1. Zn4SeS3 (Pmn21): r2SCAN+rVV10 B_0 77 GPa
2. marcasite FeTe₂ (Pnnm): DFT-r2SCAN B_0 97 GPa
3. NpS₃Y₂ (I4/mmm): DFT-r2SCAN B_0 95 GPa
4. SrMgFe(PO4)2 (P-1): r2SCAN+U B_0 89 GPa
5. LuMn6AlGe5 (P-6m2): DFT-r2SCAN B_0 88 GPa
6. NSbTb₂ (P4/nmm): r2SCAN+rVV10 B_0 85 GPa
7. O3-NaO₂Ti: r2SCAN+U B_0 117 GPa
8. Sc2GeO5 (Amm2): DFT-r2SCAN B_0 169 GPa
9. Ag₂HgS₄Sn (I4̄2m): r2SCAN+rVV10 B_0 61 GPa
10. CuGa₃Sc₃ (C2/m): DFT-r2SCAN B_0 91 GPa
11. Bi₃Sr (Pm3̄m): DFT-r2SCAN B_0 46 GPa
12. RbCo3O6 (C2/m): DFT-r2SCAN B_0 74 GPa
13. Co₂HfSi₂ (I4/mmm): DFT-r2SCAN B_0 207 GPa
14. LaNi4Cu (P-6m2): DFT-r2SCAN B_0 141 GPa
15. MgNiTe₂ (P3̄m1): DFT-r2SCAN B_0 60 GPa
16. ZnTi5N6 (C2/m): DFT-PBEsol B_0 282 GPa
17. Sc2CS (P63/mmc): DFT-r2SCAN B_0 134 GPa
18. Cs2SiSe4 (C2/m): DFT-r2SCAN B_0 13 GPa
19. N₂SrTi (P4/nmm): DFT-r2SCAN B_0 131 GPa
20. Mg30MnNbO32 (P4/mmm): r2SCAN+U B_0 167 GPa
21. Cu2HgSnTe2Se2 (C2): r2SCAN+rVV10 B_0 57 GPa
22. CuIn₃P₂Te₂ (P4̄m2): DFT-r2SCAN B_0 58 GPa
23. AgGe₂Te₃ (C2/m): r2SCAN+rVV10 B_0 35 GPa
24. CsRbS₃Sn (C2/m): r2SCAN+rVV10 B_0 18 GPa